Compound; Space group; Functional; Remark; Highest phonon wavenumber at q = 0 (without LO–TO splitting) [cm-1]
Nb-W-Mo compound NbW2Mo2; Fmmm, orthorhombic; MACE-MPA-0 (machine-learned potential); without LO-TO splitting; 237
Li-Sc-Ag compound Li2ScAg2; C2/m, monoclinic; PET-OMAD-S (machine-learned potential); without LO-TO splitting; 405
InAlPSb; P3m1, trigonal; GGA-PBE; without LO-TO splitting; 321
BaMg2Tl; Fm-3m; PET-OMat-S (machine-learned potential); without LO-TO splitting; 176
MoSeTe; P6_3mc, hexagonal; rev-vdW-DF2; without LO-TO splitting; 315
W6C5; C2/m; GGA-PBEsol; without LO-TO splitting; 732
ScInN2 (scandium indium nitride); C2/m, monoclinic; LDA; without LO-TO splitting; 598
In2TeSe; P63mc; LDA; without LO-TO splitting; 217
In5GaAs6 (indium gallium arsenide); Cm, monoclinic; PET-OMat-S (machine-learned potential); without LO-TO splitting; 221
Ni3Bi4; C2/m; MACE-MPA-0 (machine-learned potential); without LO-TO splitting; 145
WAlN2 (tungsten aluminum nitride); P3m1, trigonal; SevenNet-0 (machine-learned potential); without LO-TO splitting; 731
Zr2SnSiO8; I-4m2, tetragonal; SevenNet-0 (machine-learned potential); without LO-TO splitting; 901